Simulation summary

compound	case	method	remark	reaction energy (from the separated reactants to the adsorbed products) [eV]	reaction energy (from the separated reactants to the separated products) [eV]
amorphous SiO2 with 4.1×10¹⁴ OH/cm²	reaction [C2H3O2]* + AlMe3 → Me* + [C2H3O2]AlMe2 (AlMe3 = trimethylaluminium) at a full inhibitor layer of acetic acid (bound by AcOH + OH* → C2H3O2* + H2O; 3.4 per nm²), lateral cell area: 1.45 nm²	optB88-vdW//r2SCAN+rVV10	not checked against measurements; one patch of a glass that a learned potential made; the slab has a lower form	-2.04	-1.10